| compound | case | theory | remark | result |
|---|---|---|---|---|
| bare TiN(100) slab | reaction Ru(EtCp)(dmpd) → C14H19Ru* + H* (by C-H scission, on the surface's metal atoms; Ru(EtCp)(dmpd) = (2,4-dimethylpentadienyl)(ethylcyclopentadienyl)ruthenium), 1.16 nm² cell, gas at 10 Pa | transition-state theory on rev-vdW-DF2//r2SCAN+rVV10 | this method missed its lab check on sticking probabilities; assumes that the H is carried off; its electronic state is in doubt | log10 of the net rate per site in s⁻¹ at 150 °C, ignoring competing reactions -9.1; log10 of the net rate per site in s⁻¹ at 250 °C, ignoring competing reactions -7.7; log10 of the net rate per site in s⁻¹ at 350 °C, ignoring competing reactions -6.6; log10 of the net rate per site in s⁻¹ at 450 °C, ignoring competing reactions -5.8 |
| amorphous Si3N4 with 4.3 NH2 and 4.3 NH per nm², carrying the product of N-H* + Mo(NtBu)2(NMe2)2 → N-Mo(NtBu)2(NMe2)* + HNMe2 | reaction Mo(NtBu)2(NMe2)* + H2 → MoH(NtBu)(NHtBu)(NMe2)*, 2.33 nm² cell, gas at 10 Pa | transition-state theory on HSE06-D3(BJ)//r2SCAN+rVV10 | not checked against measurements; its edge-sharing tetrahedra may be unusually reactive; one patch of a glass that a learned potential made; the product can fall back, so it assumes a further step that takes 1 s; the slab has a lower form; with estimated vibrations | log10 of the net rate per site in s⁻¹ at 150 °C, ignoring competing reactions -14.6; log10 of the net rate per site in s⁻¹ at 250 °C, ignoring competing reactions -14.1; log10 of the net rate per site in s⁻¹ at 350 °C, ignoring competing reactions -13.7; log10 of the net rate per site in s⁻¹ at 450 °C, ignoring competing reactions -13.4 |
| amorphous SiO2 surface with an OH density of 4.1 nm⁻² | reaction O-[C4H12NSi]* + Hf(NO3)4 → O-Hf(NO3)3* + [C4H12NSi]NO3 at a full inhibitor layer of bis(dimethylamino)dimethylsilane (bound by SiMe2(NMe2)2 + H* → SiC4H12N* + C2H7N; 2.1 per nm²), 1.45 nm² cell, gas at 10 Pa | transition-state theory on r2SCAN+rVV10 | not checked against measurements; one patch of a glass that a learned potential made; the slab has a lower form; with estimated vibrations | log10 of the net rate per site in s⁻¹ at 150 °C, ignoring competing reactions -23.7; log10 of the net rate per site in s⁻¹ at 250 °C, ignoring competing reactions -19.6; log10 of the net rate per site in s⁻¹ at 350 °C, ignoring competing reactions -16.8 |
| amorphous TiO2 surface with an OH density of 4.1 nm⁻² | reaction [C2H3O2]* + TiCl4 → Cl* + [C2H3O2]TiCl3* at a full inhibitor layer of acetic acid (bound by AcOH + OH* → C2H3O2* + H2O; 4.1 per nm²), less one molecule per cell,, 1.46 nm² cell, gas at 10 Pa | transition-state theory on rev-vdW-DF2//r2SCAN+rVV10 | not checked against measurements; one patch of a glass that a learned potential made; the product can fall back, so it assumes a further step that takes 1 s; with estimated vibrations | log10 of the net rate per site in s⁻¹ at 150 °C, ignoring competing reactions -6.2; log10 of the net rate per site in s⁻¹ at 250 °C, ignoring competing reactions -7.4; log10 of the net rate per site in s⁻¹ at 350 °C, ignoring competing reactions -8.4 |